DFT results

* BaSrMn2O5 [P4/mmm]: r²SCAN+U me* 1.10 m0
* Ca2AcUS6 [R3]: r²SCAN+rVV10 me* 13.00 m0
* BaSrNbWO₆ [F4̄3m]: r²SCAN+U me* 0.69 m0
* Gd₃NbO₇ [Cmcm]: DFT (r2SCAN) me* 1.70 m0
* Zr₂Ru₃Bi₂ [R3m]: DFT (r2SCAN) me* 0.55 m0
* BaCeAuSe₂S [Cmcm]: r²SCAN+rVV10 me* 1.10 m0
* CrPaS₄ [C2/c]: DFT (r2SCAN) me* 3.40 m0
* HfSnMoO6 [P42nm]: DFT (r2SCAN) me* 9.50 m0